Calculated properties

Task: estimate the PET-OMat-S+D3(BJ) (machine-learned potential) result for AgYCs2Cl6 [P4/mmm] (P4/mmm order with 33% unlike pairs).
Answer: atomic volume 32 Å³/atom

Q: What does PBEsol give for C3Si [P3m1]?
A: The unit-cell edge length a is 2.808 angstrom, the c-axis length is 4.718 angstrom, the density is 3.305 g/cm³, the average distance from each atom to its closest neighbor is 1.644 angstrom, the shortest bond length from Si to its first coordination sphere is 1.785 angstrom and the longest center-to-vertex distance in the Si coordination polyhedron is 1.903 angstrom.